Within r2SCAN meta-GGA, monoclinic Co1 Mn2 Ni1 [C2/m] (at 7.5 GPa) is found to have a density of states within about 0.2 eV of the Fermi level of 1.466 states/eV per atom and a mean Fermi velocity of 2.688 10⁵ m/s.
Fe2RhCo [P4/mmm] was studied in DFT (PBEsol), where its density of states within about 0.2 eV of the Fermi level equals 0.811 states/eV per atom, its mean Fermi velocity equals 2.944 10⁵ m/s, its spin polarisation near the Fermi level equals -63.64 % and its largest spin moment on one atom equals 2.906 μB.
Within RPBE+SOC, SrZn2Sb2 [P-3m1] (at 8 GPa) (remark: doubtful) is found to have a density of states within about 0.2 eV of the Fermi level of 0.038 states/eV per atom.
hcp Li [P63/mmc] (+2% uniaxial strain along [11-20], other dimensions held) was studied in DFT (PBEsol), where its density of states within about 0.2 eV of the Fermi level equals 0.495 states/eV per atom and its mean Fermi velocity equals 7.636 10⁵ m/s.
monoclinic Hf2 Se5 Te1 Zr1 [Cm] (-3% biaxial strain in the (100) plane) was studied in optB88-vdW (remark: doubtful), where its density of states within about 0.2 eV of the Fermi level equals 0.116 states/eV per atom.
Within rVV10, Cu3Au-type La3In is found to have a density of states within about 0.2 eV of the Fermi level of 1.430 states/eV per atom, a mean Fermi velocity of 2.749 10⁵ m/s, a shear modulus (Hill average) of 18.42 GPa, a Young's modulus (Hill average) of 47.80 GPa, an elastic constant C11 of 57.23 GPa and an elastic constant C12 of 30.49 GPa.
Within DFT-LDA, B2 AgZn is found to have a density of states within about 0.2 eV of the Fermi level of 0.245 states/eV per atom and a mean Fermi velocity of 15.05 10⁵ m/s.
tetragonal Ba1 O2 Se1 Sn1 [P4/mmm] was studied in r2SCAN meta-GGA (remark: doubtful), where its density of states within about 0.2 eV of the Fermi level equals 0.102 states/eV per atom.
Within LDA (VWN), orthorhombic Al3 Nb1 Pt1 Ru4 Ti1 [Amm2] (remark: doubtful) is found to have a density of states within about 0.2 eV of the Fermi level of 0.248 states/eV per atom.
Within LDA (VWN), rock-salt TiC [Fm-3m] is found to have a density of states within about 0.2 eV of the Fermi level of 0.152 states/eV per atom and a mean Fermi velocity of 5.567 10⁵ m/s.
Within PW91, orthorhombic Co1 Fe1 Ni3 Pt3 [Pmm2] is found to have a density of states within about 0.2 eV of the Fermi level of 1.211 states/eV per atom, a spin polarisation near the Fermi level of -68.93 % and a largest spin moment on one atom of 3.077 μB.
Within vdW-DF-C09, D022 NbPd3 [I4/mmm] (+1.6% biaxial strain in the (100) plane) is found to have a density of states within about 0.2 eV of the Fermi level of 0.491 states/eV per atom and a mean Fermi velocity of 4.524 10⁵ m/s.